With r2SCAN+rVV10, we obtain for Bi2PtO4 (P4/ncc) a net magnetic moment μ of 0.00 μB/atom.
With r2SCAN, we obtain for SnHfSr3BaO7S (No. 12) a net magnetic moment μ of 0.00 μB/atom.
Calculations on ThGaTe3 (No. 148) with r2SCAN+rVV10 yield a net magnetic moment μ of 0.00 μB/atom.
With r2SCAN, we obtain for Cu6GaGe (Pmm2) a net magnetic moment μ of 0.00 μB/atom.
With HSE06, we obtain for Zr2Ac2O7 (No. 227) a net magnetic moment μ of 0.00 μB/atom.
Calculations on Ti9Ca10H4O26 (No. 6) with r2SCANh yield a net magnetic moment μ of 0.00 μB/atom.
With r2SCAN, we obtain for FeCu2S3 (No. 9) a net magnetic moment μ of 0.00 μB/atom.
Calculations on Be5TiN4 (Pmmn) with r2SCAN yield a net magnetic moment μ of 0.00 μB/atom.
Calculations on RuV5 (No. 65) with r2SCAN yield a net magnetic moment μ of 0.00 μB/atom.
Calculations on Mg27Te16Se7S4 (R3m) with r2SCAN+rVV10 yield a net magnetic moment μ of 0.00 μB/atom.
Calculations on PbCaGeO4 (No. 62) with PBEsol yield a net magnetic moment μ of 0.00 μB/atom.
Calculations on strontium monogermanide (SrGe) (No. 14) with r2SCAN yield a net magnetic moment μ of 0.00 μB/atom.
With r2SCAN, we obtain for Ti5Si5Se4S (No. 85) a net magnetic moment μ of 0.00 μB/atom.
Calculations on Ba3RbTe3Br (No. 123) with r2SCAN+rVV10 yield a net magnetic moment μ of 0.00 μB/atom.
Calculations on Ge2SeS (No. 160) with HSE06 yield a net magnetic moment μ of 0.00 μB/atom.
Calculations on Y4Pb3F18 (No. 217) with r2SCAN yield a net magnetic moment μ of 0.00 μB/atom.